First-principles data

PBEsol on HSE06 geometries gives N on O's site next to Zr on Si's site in α-quartz SiO2 (space group P3221) (charge +2, spin 1/2, about C1 symmetry, nucleus: Si with 3 O at 1.58 to 1.69 Å and 1 N at 1.79 Å, 1.79 Å from the atom with the most spin) (remark: the isotropic part lacks core polarization) a Fermi-contact hyperfine coupling a for silicon-29 of 9.55 MHz and an A$_{dip}$(²⁹Si) (A∥ = A$_{iso}$ + 2A_dip) of -1.60 MHz.

DD-PBE0 on HSE06 geometries gives bismuth at a substitutional site (Bi$_{\mathrm{Si}}$) in diamond cubic Si (charge 0, spin 1/2, about Td symmetry, nucleus: Si with 4 Si at 2.36 Å, 6.8 Å from the atom with the most spin, mean of 4 alike) (remark: the cell is far too small for this state; the isotropic part lacks core polarization) a Fermi-contact hyperfine coupling a for silicon-29 of -6.53 MHz and an A$_{dip}$(²⁹Si) (A∥ = A$_{iso}$ + 2A_dip) of -0.12 MHz.

PBEsol on HSE06 geometries gives Pt on Si's site in 4H-SiC (space group P63mc) (4H polytype, charge -2, spin 1, on the hexagonal site of Si, about C3v symmetry, nucleus: Si with 4 C at 1.82 to 1.91 Å, 3.1 Å from the atom with the most spin, mean of 3 alike) (remark: the ground state is unsure; a mean over unlike nuclei or directions; the isotropic part lacks core polarization) a Fermi-contact hyperfine coupling a for silicon-29 of 3.12 MHz and an A$_{dip}$(²⁹Si) (A∥ = A$_{iso}$ + 2A_dip) of -0.29 MHz.

PBEsol on HSE06 geometries predicts that La on Zr's site next to a vacancy of O in ZrSiO4 (space group I41/amd) (charge -2, spin 1/2, about Cs symmetry, nucleus: Si with 3 O at 1.69 to 1.72 Å, 3.03 Å from the atom with the most spin) (remark: the isotropic part lacks core polarization) has a Fermi-contact hyperfine coupling a for silicon-29 of -101 MHz and an A$_{dip}$(²⁹Si) (A∥ = A$_{iso}$ + 2A_dip) of -6.54 MHz.